BaSr2Sn3O9 (#164) by HSE06@PBE -> calculated band gap 2.96 eV
BaAg2S2 (#164), +3% biaxial strain parallel to (10-10), zero out-of-plane strain by HSE06@PBE -> calculated band gap 1.82 eV